Simulation summary

Ag3(NO3)2(N3) (space group Cmc21), (100) surface, ending in O over Ag and, on the other side, ending in AgN3 over O by r2SCAN meta-GGA -> surface energy γ̄ (mean of top and bottom surfaces) 0.27 J/m², occupied surface-state energy relative to the VBM 0.15 eV, azimuthally averaged mean surface stress (tensile > 0) -0.2 N/m